Simulation summary

When SnAu5Ca6 (Immm, #71) is calculated with DFT (r2SCAN), the colour CIELAB (L*) is 84, the colour CIELAB (a*) is 2, the colour CIELAB (b*) is 33 and the colour CIELAB (C*) is 33.

We ran DFT (r2SCAN) on Sc4ZnN3 (P6_3/mmc, #194) and found that its absorption of a small sphere in water (400 to 700 nm) is 22 μm²/μm³ and its absorption of a small sphere in water (700 to 1350 nm) is 12 μm²/μm³.

When MnVP2O7 (C2) is calculated with r2SCAN+U, the effective density of valence states at 300 K is 1.2e+21 per cm³, the distance to the next valence band of its spin is 0.00 eV and the distance to the valence top of the other spin is 1.81 eV.

When Nb3TiMg4N8 (R-3m, #166) is calculated with DFT (r2SCAN), the electrons per atom (filled shells, Ti 3d) is 2.3, the band centre from the Fermi level (filled shells, Ti 3d) is -4.25 eV, the electrons per atom (filled shells, Nb 4d) is 3.2, the band centre from the Fermi level (filled shells, Nb 4d) is -4.80 eV, the electrons per atom (filled shells, N 2p) is 4.4 and the band centre from the Fermi level (filled shells, N 2p) is -4.57 eV.

We ran DFT (r2SCAN) on LaLuO2 (R-3m) and found that its interband ε2 (3 eV) is 2.6 and its interband ε2 (5 eV) is 1.6.

We ran r2SCAN+U on VNpLiO6 (P-1, #2) and found that its electrons per atom (filled shells, O 2p) is 4.6 and its band centre from the valence band top (filled shells, O 2p) is -2.41 eV.

We ran DFT (r2SCAN) on Pd12CoFe6 (R-3, #148) and found that its mean Bader charge (Fe) is 0.66 e, its mean Bader charge (Co) is 0.52 e and its mean Bader charge (Pd) is -0.37 e.

When CdPuPN (R-3m, #166) is calculated with DFT (r2SCAN), the sizes of spin moments (with spin-orbit coupling, Pu) is 3.31 μB.

When CaMnSe2O8 (I-4m2, #119) is calculated with GW (G0W0@r2SCAN), the calculated least direct gap is 5.98 eV, the calculated band gap with spin-orbit coupling is 5.97 eV, the quasiparticle weight at valence top is 0.75 and the quasiparticle weight at conduction bottom is 0.82.

When Al5ZnTi4 (P4/m, #83) is calculated with DFT (r2SCAN), the states at the Fermi level is 0.53 per eV per atom.

We ran hybrid DFT (HSE06) on Bi2Au2K3Rb (Pm, #6) and found that its calculated band gap is 1.4 eV.

When PtRhCoV (Pmmm, #47) is calculated with DFT (r2SCAN), the log moment slope with log volume is 2.07 and the hydrostatic bulk modulus is 207 GPa.

When CdMgS2 (Pmn2_1, #31) is calculated with r2SCAN with spin–orbit coupling, the valence spin splitting is 2 meV and the conduction spin splitting is 0.00 meV.

We ran DFT (r2SCAN) on In2PdEu (Cmcm, #63) and found that its shear modulus is 27.4 GPa, its Young's modulus is 71.8 GPa, its Poisson ratio is 0.31, its density is 8.59 g/cm³, its hydrostatic bulk modulus is 61.8 GPa and its universal anisotropy index is 0.80.

We ran DFT (r2SCAN) on Na3Cm2(BO3)3 (Amm2) and found that its hole mass (along a) is 1.4 m_e, its hole mass (along c) is 15 m_e and its hole mass (along b) is 23 m_e.

We ran r2SCAN+rVV10 on La3PTe2 (Immm, #71) and found that its band centre from the Fermi level (filled shells, Te 5s) is -12.06 eV, its electrons per atom (filled shells, Te 5p) is 4.4 and its band centre from the Fermi level (filled shells, Te 5p) is -3.80 eV.

When HgAgTeI (R3m, #160) is calculated with r2SCAN+rVV10 shifted to the HSE06 gap, the calculated onset above band gap is 0.02 eV, the onset of direct absorption at 10 per μm is 1.44 eV, the direct absorption at 589 nm is 12 per μm and the efficiency of an ideal solar cell 0.5 μm thick by direct absorption is 22.1 %.

We ran r2SCAN+rVV10 on Ce3Rb4SbSe8 (R-3m, #166) and found that its formation energy is -1.7 eV/atom.

When Pu2CaF7 (R-3m, #166) is calculated with hybrid DFT (HSE06), the calculated gap of one spin is 8.83 eV.

We ran DFT (r2SCAN) on Co2ScB6 (Immm, #71) and found that its permittivity at 633 nm (ε1) is 4.2 and its permittivity at 633 nm (ε2) is 21.

We ran DFT (r2SCAN) on GaPt2Ca (R-3m, #166) and found that its interband ε2 (3 eV) is 9.2 and its interband ε2 (5 eV) is 5.9.

When V2S3 (P2_1/m, #11) is calculated with DFT (r2SCAN), the elastic constant (C11) is 128 GPa, the elastic constant (C12) is 42.3 GPa, the elastic constant (C13) is 42.2 GPa, the elastic constant (C22) is 163 GPa, the elastic constant (C23) is 43.2 GPa and the elastic constant (C33) is 126 GPa.

We ran DFT (r2SCAN) on Mg3Y2Ba (P4/mmm, #123) and found that its interband ε2 (3 eV) is 7.5 and its interband ε2 (5 eV) is 4.6.

We ran DFT (r2SCAN) on Hg2KF8 (P-1, #2) and found that its largest spin moment within a sphere is 0.16 μB.